compound & symmetry & functional & result \\
\hline
W$_4$Nb$_2$TaAl & C2/m & DFT (r2SCAN) & DOS within ~0.2 eV of E$_F$ 0.486 states/eV per atom \\
Ga$_{10}$PtLa$_2$ & I4/mmm & DFT (r2SCAN) & formation energy from the elements -0.6 eV/atom \\